PBEsol gives Pd5Mg in P-62m (on the lattice of Pd5Zn) a room-temperature resistivity of 17.6 uOhm cm.